crystal  space group  system  functional  remark  result  measured
orthorhombic Eu3Ge5  Cmcm  -  r2SCAN  -  volume 23.2 Å³/atom  -
CaMn4Si5O15  P-1  neutral O vacancy  r2SCAN+U  -  change of the net moment by a vacancy 0.00 μB  -
rhombohedral Sr3Ga2O6  R-3c  -  r2SCAN+U  with most of the surface rearranged  mean surface energy of the equilibrium shape 1.05 J/m²; share of the equilibrium shape on its main form of face 30 %; flatness of the equilibrium shape 1.01; elongation of the equilibrium shape 1; sphericity of the equilibrium shape 0.947; formation energy of a 5 nm particle -2.590 eV per atom  -
monoclinic Fe3Al8  C2/c  -  r2SCAN  -  density 4.29 g/cm³; energy above competing phases 10 meV/atom; cohesive energy 4.12 eV/atom; states at Fermi level 0.24 per eV per atom  -
hexagonal Zr6CoSb2  P-62m  -  r2SCAN  -  bulk modulus 122 GPa  -
monoclinic Na2PO3  C2/m  -  r2SCAN  -  energy of formation -2.30 eV/atom  -
orthorhombic Ca3Ni2Ga9(123) surface  Immm  no spin  r2SCAN  -  surface energy 0.98 J/m2  -
hexagonal NiPdSi  P-62m  -  r2SCAN  -  shear modulus 71 GPa; Young's modulus 191 GPa  -
orthorhombic SrLaGa3O7  Cmm2  -  DD-r2SCANH with spin-orbit coupling  -  excess of the least direct gap over the band gap by DD-r2SCANH 0.00 eV  -
rhombohedral Na3LuF6  R3  -  r2SCAN0  -  volume 13.9 Å³/atom  -
monoclinic Ga2Al4O9  C2/m  -  HSE06  -  theoretical least direct gap 5.61 eV; theoretical band gap with spin-orbit coupling 5.51 eV  -
o-zirconium(IV) nitride  -  Al_{i}  the study of a defect (r2SCAN, against HSE06's band edges)  -  defect's formation energy in mid-gap, under the growth that favours it 2.27 eV; interstitial's formation energy in mid-gap, from its element -0.20 eV  -
orthorhombic ZnAlON  Pca2_1  -  r2SCAN  -  density 4.61 g/cm³; energy above competing phases 9 meV/atom; cohesive energy 4.86 eV/atom  -
cubic Er4CuS3  Pm-3m  -  r2SCAN  -  density 8.29 g/cm³; energy above competing phases 63 meV/atom; states at Fermi level 0.75 per eV per atom  -
orthorhombic AgMgInSe3  C222_1  -  r2SCAN+rVV10  -  net moment 0.00 μB/atom  -
monoclinic Zr2Ni6Cu(100) surface  C2/m  no spin  r2SCAN  -  surface energy 2.30 J/m2  -
chalcopyrite CuGaS2  I-42d  no spin  r2SCAN  -  density 4.41 g/cm³; cohesive energy 3.86 eV/atom  CuGaS2 (I-42d): density = 4.45 g/cm³ (single crystal)
tetragonal NaAlSe2(102) surface  I-42d  -  r2SCAN  -  surface energy 0.51 J/m2  -
columbite-type magnesium niobate(011) surface  -  -  r2SCAN  perhaps lowered by a distortion  surface energy 1.11 J/m2  -
tetragonal silver thioarsenate(001) surface  I-42m  -  r2SCAN  may be polar  surface energy 0.57 J/m2  -
monoclinic zinc tungstate  P2/c  -  r2SCAN+U, scaled to measurement  -  energy of Mn²⁺'s emission from r2SCAN+U 1.72 eV  -
tetragonal Zr3GeO8  I-42m  -  G₀W₀@r2SCAN  -  theoretical band gap by G0W0 6.16 eV  -
orthorhombic Zn2VN3  Cmc2_1  -  HSE06  -  least vertical distance from the electrons' band to the next, near its edge, in HSE06, up to 5 eV 0.56 eV  -
monoclinic VSi2O6  C2/c  neutral Vac_{V}, V-rich  r2SCAN+U  -  defect formation energy 8.97 eV  -